scalar-relativistic ωB97M-V gives an isolated pair of neutral Na and Os atoms (lowest electronic state found, relative to the separate atoms) (remark: not checked against measurements) an interaction energy (0.25 Å apart) of 7966.3 eV, an interaction energy (0.3 Å apart) of 5074.5 eV, an interaction energy (0.35 Å apart) of 3387.5 eV, an interaction energy (0.4 Å apart) of 2356.3 eV, an interaction energy (0.45 Å apart) of 1686.1 eV and an interaction energy (0.5 Å apart) of 1224.7 eV. scalar-relativistic MP2 gives a free pair of neutral cobalt and osmium atoms (ΔE = E_pair − ΣE_atom, lowest electronic state identified) (remark: not checked against measurements; lacks spin-orbit coupling, which matters here; less sure, as one determinant describes the pair poorly; far from CCSD(T), as second order isn't enough) an interaction energy (1.6 Å apart) of 0.837 eV. scalar-relativistic MP2 predicts that a free pair of neutral argon and lanthanum atoms (ΔE = E_pair − ΣE_atom, lowest electronic state identified) (remark: not checked against measurements) has an interaction energy (2.8 Å apart) of 0.457 eV, an interaction energy (3 Å apart) of 0.312 eV, an interaction energy (3.25 Å apart) of 0.230 eV and an interaction energy (3.5 Å apart) of 0.184 eV. scalar-relativistic Hartree-Fock predicts that a free pair of neutral chromium and barium atoms (ΔE = E_pair − ΣE_atom, lowest electronic state identified) (remark: not checked against measurements) has an interaction energy (0.3 Å apart) of 8330.6 eV, an interaction energy (0.35 Å apart) of 5637.9 eV, an interaction energy (0.4 Å apart) of 3976.9 eV, an interaction energy (0.45 Å apart) of 2859.3 eV, an interaction energy (0.5 Å apart) of 2054.9 eV and an interaction energy (0.6 Å apart) of 1111.8 eV. scalar-relativistic CCSD(T) gives a free pair of neutral iron and thallium atoms (ΔE = E_pair − ΣE_atom, lowest electronic state identified) (remark: not checked against measurements; lacks spin-orbit coupling, which matters here) an interaction energy (1 Å apart) of 184.0 eV, an interaction energy (1.1 Å apart) of 120.1 eV, an interaction energy (1.2 Å apart) of 79.81 eV, an interaction energy (1.3 Å apart) of 53.76 eV, an interaction energy (2 Å apart) of 2.054 eV and an interaction energy (2.2 Å apart) of 0.269 eV. scalar-relativistic CCSD(T) predicts that a free pair of neutral beryllium and gold atoms (ΔE = E_pair − ΣE_atom, lowest electronic state identified) (remark: not checked against measurements) has an interaction energy (1 Å apart) of 41.28 eV, an interaction energy (1.1 Å apart) of 25.30 eV, an interaction energy (1.2 Å apart) of 15.30 eV, an interaction energy (1.3 Å apart) of 8.905 eV, an interaction energy (1.4 Å apart) of 4.741 eV and an interaction energy (1.5 Å apart) of 2.022 eV. scalar-relativistic r2SCAN gives a free pair of neutral copper and bromine atoms (ΔE = E_pair − ΣE_atom, lowest electronic state identified) (remark: not checked against measurements) an interaction energy (2 Å apart) of -3.334 eV. scalar-relativistic CCSD(T) predicts that a free pair of neutral argon and tungsten atoms (ΔE = E_pair − ΣE_atom, lowest electronic state identified) (remark: not checked against measurements) has an interaction energy (0.4 Å apart) of 3563.3 eV, an interaction energy (0.45 Å apart) of 2502.5 eV, an interaction energy (0.5 Å apart) of 1793.7 eV, an interaction energy (0.6 Å apart) of 989.6 eV, an interaction energy (0.7 Å apart) of 586.8 eV and an interaction energy (0.8 Å apart) of 358.2 eV. scalar-relativistic PBE0 gives an isolated pair of neutral Si and Ar atoms (lowest electronic state found, relative to the separate atoms) (remark: not checked against measurements) an interaction energy (2.8 Å apart) of -0.010 eV. scalar-relativistic CCSD(T) gives a free pair of neutral hydrogen and palladium atoms (ΔE = E_pair − ΣE_atom, lowest electronic state identified) (remark: not checked against measurements) an interaction energy (1.2 Å apart) of -1.044 eV and an interaction energy (1.3 Å apart) of -1.921 eV. scalar-relativistic r2SCAN gives a free pair of neutral manganese and zirconium atoms (ΔE = E_pair − ΣE_atom, lowest electronic state identified) (remark: not checked against measurements) an interaction energy (0.25 Å apart) of 10241.9 eV, an interaction energy (0.3 Å apart) of 6782.1 eV, an interaction energy (0.35 Å apart) of 4504.2 eV, an interaction energy (0.4 Å apart) of 3121.9 eV, an interaction energy (0.45 Å apart) of 2241.9 eV and an interaction energy (0.5 Å apart) of 1641.2 eV. scalar-relativistic r2SCAN gives an isolated pair of neutral Ar and Ti atoms (lowest electronic state found, relative to the separate atoms) (remark: not checked against measurements) an interaction energy (0.2 Å apart) of 7685.2 eV, an interaction energy (0.25 Å apart) of 4935.1 eV, an interaction energy (0.3 Å apart) of 3254.4 eV, an interaction energy (0.35 Å apart) of 2226.7 eV, an interaction energy (0.4 Å apart) of 1580.9 eV and an interaction energy (0.45 Å apart) of 1151.9 eV. scalar-relativistic CCSD(T) gives an isolated pair of neutral Tc and Rh atoms (lowest electronic state found, relative to the separate atoms) (remark: not checked against measurements) an interaction energy (0.45 Å apart) of 3811.9 eV, an interaction energy (0.5 Å apart) of 2784.5 eV, an interaction energy (0.6 Å apart) of 1587.7 eV, an interaction energy (0.7 Å apart) of 933.8 eV, an interaction energy (0.8 Å apart) of 540.6 eV and an interaction energy (0.9 Å apart) of 314.7 eV. scalar-relativistic PBE0 predicts that a free pair of neutral manganese and lead atoms (ΔE = E_pair − ΣE_atom, lowest electronic state identified) (remark: not checked against measurements) has an interaction energy (0.8 Å apart) of 470.9 eV and an interaction energy (0.9 Å apart) of 294.7 eV. scalar-relativistic r2SCAN predicts that a free pair of neutral chlorine and calcium atoms (ΔE = E_pair − ΣE_atom, lowest electronic state identified) (remark: not checked against measurements) has an interaction energy (0.45 Å apart) of 1048.7 eV, an interaction energy (0.5 Å apart) of 792.0 eV, an interaction energy (0.6 Å apart) of 483.5 eV, an interaction energy (0.7 Å apart) of 316.0 eV, an interaction energy (0.8 Å apart) of 205.1 eV and an interaction energy (0.9 Å apart) of 130.3 eV. scalar-relativistic PBE0 gives a free pair of neutral iron and tantalum atoms (ΔE = E_pair − ΣE_atom, lowest electronic state identified) (remark: not checked against measurements) an interaction energy (0.3 Å apart) of 10387.1 eV, an interaction energy (0.35 Å apart) of 6883.4 eV, an interaction energy (0.4 Å apart) of 4648.6 eV, an interaction energy (0.45 Å apart) of 3225.1 eV, an interaction energy (0.5 Å apart) of 2301.2 eV and an interaction energy (0.6 Å apart) of 1235.1 eV.